| crystal | theory | shortest distance across [Å] | interface dipole [eV] |
|---|---|---|---|
| film of δ-NbN(100) on trirutile MgSb2O6(001), lattice match 2 | r2SCAN+rVV10 | 1.79 | -2.03 |